Computed values

tetragonal Hf2MnCo (P4/mmm), (102) surface, Hf2MnCo termination above Hf2MnCo by r2SCAN -> workfunction 4.19 eV
trigonal YAlTeO6 (P-31c), Mg atom occupying an Al lattice site (Mg_Al) by r2SCAN with HSE06 band edges (remark: further charges may be stable) -> number of unpaired electrons in the 0 charge state 1, number of unpaired electrons in the -1 charge state 0.00
ZnTe0.756Se0.244 (F-43m), random substitutional alloy by r2SCAN+rVV10 -> volume 26.6 Å3/atom
chalcopyrite CuBSe2, native Se interstitial (Se_i), optimal growth conditions for forming the defect by r2SCAN with HSE06 band edges -> formation energy for E_F in the middle of the band gap 3.55 eV